Calculated properties

DFT (r2SCAN) predicts that N on O's site in amorphous InGaZnO4 of low density (4.75 g/cm³) (at an O site originally bonded to Ga at 1.83 Å, In at 2.10 Å, In at 2.21 Å) (remark: a learned potential made the glass; not checked against measurements, and a related check on crystals missed; a single hole may be bound too weakly; one site in one model) has a transition level below conduction band (+1/0) of 1.43 eV, a transition level below conduction band (0/-1) of 0.27 eV, a transition level above valence band (+1/0) of 0.05 eV and a transition level above valence band (0/-1) of 1.21 eV.